Simulation summary

Formula & Case & Theory & Remark & Result \\
\hline
the reaction CH3CH2CH* → CH3CH2C* + H* on Ni(111) & - & harmonic transition-state theory on RPBE//rev-vdW-DF2 & the saddle is mainly another motion than the bond's breaking & log10 of the forward rate constant in s⁻¹ at 200 °C 11.9; log10 of the forward rate constant in s⁻¹ at 300 °C 12.0; log10 of the forward rate constant in s⁻¹ at 400 °C 12.2; 300 °C reverse rate constant per site at unit coverages, log10(k/s⁻¹) 6.7 \\
the reaction MoOBr2* → MoBr2* + O* on Si-terminated Mo3Si(110) & - & harmonic transition-state theory on RPBE//rev-vdW-DF2 & - & log10 of the forward rate constant in s⁻¹ at 200 °C 7.8; log10 of the forward rate constant in s⁻¹ at 300 °C 8.6; log10 of the forward rate constant in s⁻¹ at 400 °C 9.2; 300 °C reverse rate constant per site at unit coverages, log10(k/s⁻¹) 8.9 \\
elementary step CH$_3$C(CH)(CH$_3$)NH$_2$* + * → CH$_3$C(C)(CH$_3$)NH$_2$* + H* on Mo(110) & - & harmonic transition-state theory on rev-vdW-DF2 & this method missed its lab check on barriers & log10 of the forward rate constant in s⁻¹ at 200 °C 9.7; log10 of the forward rate constant in s⁻¹ at 300 °C 10.4; log10 of the forward rate constant in s⁻¹ at 400 °C 10.8; 300 °C reverse rate constant per site at unit coverages, log10(k/s⁻¹) 4.9 \\
reaction Al(iPr-amd)(CH3)* → Al(iPr-amd)* + CH3* on Al/Ni-terminated NiAl(110) & iPr-amd: N,N'-diisopropylacetamidinate & harmonic transition-state theory on optB88-vdW//rev-vdW-DF2 & the same calculation in rev-vdW-DF2 missed its lab check on barriers & log10 of the forward rate constant in s⁻¹ at 200 °C 5.2; log10 of the forward rate constant in s⁻¹ at 300 °C 6.7; log10 of the forward rate constant in s⁻¹ at 400 °C 7.7; 300 °C reverse rate constant per site at unit coverages, log10(k/s⁻¹) 10.1 \\
elementary step Ru(OH)* + * → RuO* + H* on Ru(10$\bar{1}$1) & - & harmonic transition-state theory on r2SCAN+rVV10//rev-vdW-DF2 & the same calculation in rev-vdW-DF2 missed its lab check on barriers; a much lower path may exist & log10 of the forward rate constant in s⁻¹ at 200 °C -0.7; log10 of the forward rate constant in s⁻¹ at 300 °C 1.5; log10 of the forward rate constant in s⁻¹ at 400 °C 3.0; 300 °C reverse rate constant per site at unit coverages, log10(k/s⁻¹) 0.3 \\
the reaction CH3C(O)NCH* → CH3C(O)NC* + H* on Rh(111) & - & harmonic transition-state theory on rev-vdW-DF2 & this method missed its lab check on barriers; the saddle has no imaginary mode on a rigid slab & log10 of the forward rate constant in s⁻¹ at 200 °C 9.4; log10 of the forward rate constant in s⁻¹ at 300 °C 10.2; log10 of the forward rate constant in s⁻¹ at 400 °C 10.7; 300 °C reverse rate constant per site at unit coverages, log10(k/s⁻¹) 5.6 \\
AlH$_3$F(ads) → AlH$_2$F(ads) + H(ads) on RhAl(110) with mixed Al/Rh termination & - & harmonic transition-state theory on optB88-vdW//rev-vdW-DF2 & the same calculation in rev-vdW-DF2 missed its lab check on barriers & log10 of the forward rate constant in s⁻¹ at 200 °C 12.6; log10 of the forward rate constant in s⁻¹ at 300 °C 12.7; log10 of the forward rate constant in s⁻¹ at 400 °C 12.8; 300 °C reverse rate constant per site at unit coverages, log10(k/s⁻¹) 9.6 \\
reaction of Al(CH$_3$CH(CH$_2$)CH$_3$)3* with CuCl* to form Al(CH$_3$CH(CH$_2$)CH$_3$)3Cl* and Cu* on aluminum-terminated θ-CuAl$_2$(001) & - & harmonic transition-state theory on RPBE//rev-vdW-DF2 & only an estimate, as no saddle converged; further bonds break past the saddle & 200 °C forward rate constant per site at unit coverages, log10(k/s⁻¹) -4.3; 300 °C forward rate constant per site at unit coverages, log10(k/s⁻¹) -1.6; 400 °C forward rate constant per site at unit coverages, log10(k/s⁻¹) 0.3 \\
reaction IrO(Cp)* → IrO* + (Cp)* on Ir(111) & - & harmonic transition-state theory on RPBE//rev-vdW-DF2 & - & log10 of the forward rate constant in s⁻¹ at 200 °C 7.5; log10 of the forward rate constant in s⁻¹ at 300 °C 8.4; log10 of the forward rate constant in s⁻¹ at 400 °C 9.1; 300 °C reverse rate constant per site at unit coverages, log10(k/s⁻¹) 2.4 \\
conversion of adsorbed Al(CH$_3$)$_2$BrCl and adsorbed ScBr$_2$ into adsorbed Al(CH$_3$)BrCl and adsorbed Sc(CH$_3$)Br$_2$ on Al/Sc-terminated Al$_3$Sc(111) & - & harmonic transition-state theory on optB88-vdW//rev-vdW-DF2 & the same calculation in rev-vdW-DF2 missed its lab check on barriers; the saddle is only one stage's, and another may be higher; DFT didn't follow the whole path & 200 °C forward rate constant per site at unit coverages, log10(k/s⁻¹) 2.8; 300 °C forward rate constant per site at unit coverages, log10(k/s⁻¹) 4.5; 400 °C forward rate constant per site at unit coverages, log10(k/s⁻¹) 5.8; 300 °C reverse rate constant per site at unit coverages, log10(k/s⁻¹) 1.0 \\
the reaction SiO* → O* + Si* on Si-terminated PtSi(011) (axes b < a < c) & - & harmonic transition-state theory on RPBE//rev-vdW-DF2 & - & log10 of the forward rate constant in s⁻¹ at 200 °C 2.5; log10 of the forward rate constant in s⁻¹ at 300 °C 4.4; log10 of the forward rate constant in s⁻¹ at 400 °C 5.7; log10 of the reaction probability per gas-surface collision at 300 °C 0.0 \\
decomposition SiHCl* → SiH* + Cl* over Si-terminated IrSi(011), indexed with b < a < c & - & harmonic transition-state theory on rev-vdW-DF2 & this method missed its lab check on barriers; no saddle, as the path falls straight to the products & log10 of the forward rate constant in s⁻¹ at 200 °C 9.7; log10 of the forward rate constant in s⁻¹ at 300 °C 10.2; log10 of the forward rate constant in s⁻¹ at 400 °C 10.6; 300 °C reverse rate constant per site at unit coverages, log10(k/s⁻¹) 10.0 \\